Computed values

1. FeCo7 in Fm-3m: PBEsol+DMFT max. long-lived d moment (PM state) 1.924 μ_B, max. d-shell μ_inst 2.426 μ_B
2. SrNi6P2 in P4/mmm, neutral interstitial Ni, 36-atom cell, from the pure elements: MACE-MPA-0 (machine-learned potential) energy of formation 1.3 eV
3. CoCuAl in F-43m, Ni-for-Cu substitution, 1 in 16: r²SCAN N(E) within ~0.4 eV of E_F 0.475 states/eV per atom, spin polarisation near the Fermi level -23.97 %, total spin magnetic moment of the cell 27.67 μ_B, highest spin moment of any atom 1.834 μ_B
4. potassium trifluorostannate(II) in P2_1/m: r2SCAN+SOC calculated widest gap in the density of states around E_F 3.876 eV, calculated highest occupied to lowest unoccupied eigenvalue gap 3.876 eV
5. dilithium peroxide in Pnma: HSE06 a-axis length 5.309 Å, b-axis lattice constant 3.958 Å, c 6.137 Å, ρ 2.364 g/cm^3, average nearest-neighbor distance 1.738 Å, minimum distance between any two atoms 1.483 Å; vs experiment: LiO (P63/mmc): density = 2.31 g/cm³
6. PtNi4CuAl6 in P4mm, neutral Ni vacancy defect (site 3 of 4), 24-atom cell: PBEsol N(E) within ~0.4 eV of E_F 0.354 states/eV per atom
7. Ag4Hg2SeSI4 in Cm: r²SCAN enthalpy of formation -0.4 eV/atom
8. MgSnP2O8 in C2/m, Ge-for-P substitution, 1 in 6: r²SCAN total spin magnetic moment of the cell 1 μ_B, highest spin moment of any atom 0.659 μ_B
9. CaZn2Bi2(10-11) surface in P-3m1, 10.4 Å film: r2SCAN+SOC EA 3.5 eV
10. Mg2AgInSe4 in Cm: BLYP (remark: doubtful: it includes the strain energy of another functional's geometry) enthalpy of formation -0.9 eV/atom
11. TiNi6Ge in P4/mmm, Cu-for-Ni substitution (next to 8 Ni and 4 Ti), 1 in 24: LDA N(E) within ~0.4 eV of E_F 0.477 states/eV per atom
12. Ti4RuAg(110) surface in P4/mmm, 8.5 Å film: HSEsol work function φ 4.1 eV
13. Sn3Ge3Si in P1, neutral Si vacancy defect (site 1 of 2), 42-atom cell, from the pure elements: LDA (remark: doubtful: it includes the strain energy of another functional's geometry) energy of formation 1.9 eV
14. Ta5Mo2(100) surface in I4/mmm, 6.4 Å film: HSE06 calculated bandgap 0.0 eV
15. Fe2Co4CGe2(101) surface in I4/mmm, 4.1 Å film: PBEsol N(E) within ~0.2 eV of E_F 1.034 states/eV per atom, spin polarisation near the Fermi level -43.61 %, highest spin moment of any atom 2.241 μ_B
16. ordered Sn0.25Si0.25Ge0.5(110) surface in Imm2, 11.8 Å film, hydrogen-capped: LDA E_vac − E_VBM 4.6 eV
17. ordered Ba0.2Sr0.8O in C2/m: r2SCAN+D4 hole effective mass (harmonic mean over directions) 1.507 mₑ
18. Ba2Pt6SnGe in C2/m, neutral H interstitial, 30-atom cell: HISS N(E) within ~0.4 eV of E_F 0.269 states/eV per atom
19. Au3Sn2Ge2 in C2/m: PBEsol (remark: doubtful: it relaxed to a cell whose proportions differ from the given one's by over 8%) bulk elastic modulus 79 GPa
20. SrMgAu2Ge2 in C2/m: HSE06 (remark: doubtful) N(E) within ~0.4 eV of E_F 0.326 states/eV per atom
21. MgS2(110) surface in Pa-3, 8.6 Å film: HSE06 calculated direct gap E_g,dir 3.023 eV
22. PrGeSi in Imma: PBEsol+U (remark: doubtful: the cells may differ in a second way, such as a distortion that only some of them made, so their differences needn't come from the stated change) magnetization M 0.7 μB per atom
23. infinite-layer SrCuO2 in P4/mmm: HISS N(E) within ~0.4 eV of E_F 0.139 states/eV per atom
24. MgAgBi(001) surface in P4/nmm, 6.9 Å film: HSE06 N(E) within ~0.2 eV of E_F 0.142 states/eV per atom